DFT results

Silicon replacing nitrogen (SiN) in wurtzite GaN (overall spin moment 1 μB when the defect charge is 0, 0 μB when it is -1) was studied in hybrid DFT (HSE06) (remark: such barriers missed their lab check, and real ones can be far lower), where its classical capture barrier from the configuration-coordinate curves (electron capture at charge 0) equals 0.35 eV, its Marcus capture barrier (electron capture at charge 0) equals 0.40 eV and its Marcus capture barrier (hole capture at charge -1) equals 0.71 eV.
Within transition-state theory on ωB97M-V//r²SCAN+rVV10, H2O adsorbed on a full inhibitor layer of butylphosphonic acid (bound by BuPO3H2 + OH* → PC4H10O3* + H2O; 4.5 per nm²) on hydroxylated monoclinic ZrO2(-111), with 4.5 bridging OH per nm² (1.33 nm² cell) (remark: r2SCAN+rVV10 missed its lab check on layers' densities and losses; the reference surface relaxed to a lower form) is found to have a Arrhenius activation energy of molecular desorption (250 °C) of 0.29 eV, a log10 of the rate constant of molecular desorption in s⁻¹ (150 °C) of 11.4, a log10 of the rate constant of molecular desorption in s⁻¹ (250 °C) of 12.1, a log10 of the rate constant of molecular desorption in s⁻¹ (350 °C) of 12.5 and a log10 of the rate constant of molecular desorption in s⁻¹ (450 °C) of 12.8.
LaRu3Si2 [P6/mmm] (r2SCAN structure) was studied in LAK + Boltzmann transport with a constant mean free path (remark: the same calculation in r2SCAN missed its lab check; the mean Hall coefficient's sign depends on the scattering that is assumed; so anisotropic that a polycrystal's value can lie far from the mean), where its apparent carrier density from the size of the mean Hall coefficient at 295 K equals 1.29 ×10²² cm⁻³ and its Hall mobility at 295 K per nm of mean free path equals 1.32 cm²/(V s).
The reaction H(surface) + 1/2 F2(g) → F(surface) + 1/2 H2(g) on 4H-SiC(0001), with one H on each top Si atom, after replacing 3.1 H per nm² by F (cell area 0.98 nm²) was studied in r²SCAN+rVV10 (remark: this method missed its lab check on metals; on the hexagonally stacked one of this polytype's two terraces), where its mean reaction energy (from zero up to this coverage) equals -4.21 eV.
aqueous-phase Si–Cl scission of SiCl3-Cl by the OH⁻ ion (1 M etchant, 3 more waters treated explicitly, associative channel) was studied in DLPNO-CCSD(T)/CBS//B3LYP-D4 plus ωB97M-V/SMD solvation (remark: this method missed its lab check), where its Gibbs energy barrier at 25 °C (largest rise from the reactants or any minimum reached first) equals 56.2 kJ/mol and its log10 of the Eyring rate per bond in s⁻¹ (25 °C, 1 mol/L of etchant) equals 2.9.
The band of the O-H stretch of OH bonded to Si (one mode per cell) at the reacting site after the step O-H* + SiH3(NiPr2) → O-SiH3* + HNiPr2 on hydroxylated (101) face of α-cristobalite SiO2 with 4.9 OH nm⁻² present as single silanols (simulation cell of 1.6 nm²) was studied in DFT-PBEsol (remark: not checked against measurements; the product may have lower forms; rough, from few k-points), where its infrared intensity (per cell, summed over both in-plane directions) equals 490 km/mol.
Within r²SCAN+rVV10, the etch step SF6(g) → 3 F (each on 1 Pt) + SF3 (near the surface, with no covalent bond to it), where the SF3 is held as a cation (SF6 breaking its S-F bond) on Pt(111) at zero adsorbate coverage (cell area 1.07 nm²) (remark: not checked against measurements; its electronic state is in doubt) is found to have an adsorption energy before reaction (negative if bound) of -0.32 eV and a reaction energy (from the separated reactants to the product) of -0.32 eV.
Ti(OMe)4 adsorbed on bare Ir(111) (coverage 0.98 per nm², intact) was studied in vdW-DF2, where its shortest bond from adsorbate Ti to surface Ir equals 2.52 Å.
Within DFT (r2SCAN), the 10 O atoms (those within 4 Å of the defect) at an O vacancy (charge +2; the missing O was bonded to 3 In; nearest metals In at 2.4 Å, In at 2.6 Å, In at 2.9 Å, Zn at 3.1 Å and In at 4.0 Å) in low-density amorphous InGaZnO4 (4.75 g/cm³) (remark: not checked against measurements; a learned potential made the glass; without the cell's charged background, about 0.2 eV higher per unit of positive charge) is found to have a mean initial-state O 1s binding-energy shift (relative to the same atoms without the defect) of 0.33 eV.
Ni2ZnGe [Fm-3m] (r2SCAN structure) was studied in LAK + Boltzmann transport with a constant mean free path (remark: the same calculation in r2SCAN missed its lab check), where its ordinary weak-field Hall coefficient at 295 K (negative if electron-like) equals 0.523 ×10⁻¹⁰ m³/C.
Within B2GP-PLYP-D3(BJ)//ωB97X-D3(BJ), the gas-phase dissociative ionization e⁻ + Te(NCO)2 → Te(NCO) + NCO⁺ + 2 e⁻ (remark: not checked against measurements) is found to have a thermochemical threshold energy at 0 K of 14.30 eV.
Sodium replacing aluminum (NaAl) in monoclinic InAl7N8 [Cm, No. 8] (chemically ordered alloy, 2a site, 4 N neighbors, mean bond length 1.91 Å) was studied in hybrid DFT (HSE06) (remark: the host's gap may be too narrow), where its transition level above valence band (-1/-2) equals 1.68 eV and its transition level below conduction band (-1/-2) equals 2.87 eV.
the scandium–zirconium neutral-atom pair in isolation (state: lowest found, energy reference: free atoms) was studied in scalar-relativistic LDA (remark: not checked against measurements), where its interaction energy (0.25 Å apart) equals 8871.3 eV, its interaction energy (0.3 Å apart) equals 5858.2 eV, its interaction energy (0.35 Å apart) equals 4041.2 eV, its interaction energy (0.4 Å apart) equals 2779.7 eV, its interaction energy (0.45 Å apart) equals 1980.1 eV and its interaction energy (0.5 Å apart) equals 1457.5 eV.
gaseous CoCl(CO)3⁺ (cation of: tricarbonylchlorocobalt) was studied in ωB97M-V//ωB97X-D3(BJ) (remark: a ground state's spin is unsure), where its ground-state spin multiplicity equals 4.
Within B3LYP-D4/C-PCM with no outer waters, aqueous [Zr(OH)6]²⁻ (octahedral, singlet) is found to have a shortest bond length from Zr to hydroxide of 2.110 Å and a longest bond length from Zr to hydroxide of 2.132 Å.
the aqueous cleavage of the Al-O bond of [Al(OH)(H2O)4-OH2]²⁺ by water (extra explicit H2O: 3, medium: pure water, reaction: water exchange) was studied in PBE0-D3(BJ)/SMD//B3LYP-D4 (remark: this method missed its lab check; continuum solvation is poor at so high a charge), where its Gibbs energy of the reactant complex relative to the separated reactants (25 °C) equals -29.6 kJ/mol, its Gibbs energy of the transition state relative to the separated reactants (Al-O breaks, 25 °C) equals 2.6 kJ/mol and its Gibbs energy of the product complex relative to the separated reactants (25 °C) equals -31.2 kJ/mol.